Calculated properties

Compound  Space group  Case  Functional  Result
Sc$_2$TeS$_2$  Immm  -  hybrid DFT (HSE06)  formation energy from the elements -1.9 eV per atom
ordered Hf$_{0.25}$Zr$_{0.75}$N  P$\bar{6}$m2  -  DFT (r2SCAN)  bulk modulus B 264 GPa
AcN  P63mc  -  r2SCAN+rVV10  BTE-calculated LTC along the a axis at 300 K using r2SCAN 19.92 W/m·K; lattice contribution to the thermal conductivity along b at 300 K (Boltzmann transport, r2SCAN meta-GGA) 19.92 W/m·K; c-axis κ$_{lat}$ at 300 K from first-principles Boltzmann transport (r²SCAN) 26.71 W/m·K; MFP below which phonons contribute 50% of κ$_{lat}$ at 300 K (r²SCAN, BTE) 49.5 nm; Tr(κ$_L$)/3 of the isotopically pure material at 300 K (BTE, r2SCAN functional) 22.21 W/m·K; four-phonon scattering fraction for heat-carrying modes at 300 K from the Boltzmann transport equation with r2SCAN 5.2 %
K$_2$VTe$_3$O$_{12}$  R$\bar{3}$m  -  HSE06, on the structure from r2SCAN  electronic contribution to the dielectric constant 3.71
Pr2InN  Cmcm  (150) surface  DFT (r2SCAN)  surface energy σ 0.8 J/m²
Na$_7$SbO$_6$  R3  -  r2SCANh  calculated smallest direct gap 3.56 eV; ρ 3.51 g/cm^3; energy above the lowest-energy combination of other phases 45 meV per atom
V$_8$Sn  I4/mmm  (210) surface plane  r2SCAN+rVV10  surface energy σ 2.5 J/m²
CrB-type scandium monosilicide  Cmcm  -  DFT (r2SCAN)  product λ⟨ω²⟩ of EPC constant and mean square phonon frequency in r2SCAN, with any SOC correction 242 meV²; ω$_{log}$ (r2SCAN, with any SOC correction) 28.3 meV
MoSi2-type OsAl$_2$  -  -  DFT (r2SCAN)  maximum directional lattice thermal conductivity at 300 K from the Boltzmann transport equation with r2SCAN 23.37 W/m·K
Ag$_3$TaTe$_4$  P$\bar{4}$3m  -  r2SCAN, of the electrons alone, at long wavelengths  double refraction 0.000; index of refraction (n) 2.595
chalcopyrite CuGaTe2  I-42d  -  DFT (r2SCAN)  static dielectric constant 14
Ba$_2$GeTe$_2$Se$_2$  P2$_1$/m  (10$\bar{1}$) surface plane  r2SCAN+rVV10  ionisation energy 4.3 eV
Y$_2$Ni$_3$In$_5$  Cmc2$_1$  -  DFT (r2SCAN)  ρ 7.81 g/cm^3; energy above the lowest-energy combination of other phases 35 meV per atom; cohesive energy (E$_{coh}$) 3.86 eV per atom; electronic DOS g(E$_F$) 0.52 per eV per atom
Ca$_2$InGe$_2$  P4/mbm  -  DFT (r2SCAN)  square root of the Fermi-surface average of v_F² 5.79 10⁵ m/s; unscreened plasma frequency along a 4.06 eV; ω$_p$ (E ∥ b) 4.06 eV; plasma energy along the c direction 3.09 eV
Ti$_5$Al$_3$N  P6$_3$/mcm  -  DFT (r2SCAN)  plasma frequency anisotropy ω$_p$,mid/ω$_p$,max along the principal axes 0.55; flat-surface solar absorptance 44 %; light transmittance τ$_v$ of a layer of thickness 10 nm under daylight illumination 27 %; −Re(ε)/Im(ε) at a wavelength of 633 nm 0.17; optical reflectivity at a wavelength of 633 nm 58 %; reflectance contrast between polarisations at 633 nm 3 points
In3AlSb4  P-43m  -  DD-RSH-CAM with spin-orbit coupling  calculated DD-RSH-CAM direct–fundamental gap difference E$_g$,dir − E$_g$ 0.00 eV